Computed values

r²SCAN+U shifted to the HSE06 gap predicts that Ti₄O₃F₉ (C2, no. 5) has a calculated onset above band gap of 0.42 eV, an onset of direct absorption at 10 per μm of 1.36 eV, a direct absorption at 589 nm of 18 per μm and an efficiency of an ideal solar cell 0.5 μm thick by direct absorption of 20.4 %.

r²SCAN+rVV10 shifted to the HSE06 gap predicts that ordered Ga₀.₅Al₀.₅S (C2/c, no. 15) has a calculated onset above band gap of 0.67 eV, an onset of direct absorption at 10 per μm of 3.52 eV, a direct absorption at 589 nm of 0.00 per μm and an efficiency of an ideal solar cell 0.5 μm thick by direct absorption of 6.3 %.

r²SCAN shifted to the HSE06 gap gives Ni₂GeSe₄ (Pnma, no. 62) a calculated onset above band gap of 0.05 eV, an onset of direct absorption at 10 per μm of 2.03 eV, a direct absorption at 589 nm of 13 per μm and an efficiency of an ideal solar cell 0.5 μm thick by direct absorption of 25.9 %.

r²SCAN shifted to the HSE06 gap predicts that UCa₄N₄ (C2/m, no. 12) has a calculated onset above band gap of 0.12 eV, an onset of direct absorption at 10 per μm of 2.24 eV, a direct absorption at 589 nm of 1.5 per μm and an efficiency of an ideal solar cell 0.5 μm thick by direct absorption of 26.1 %.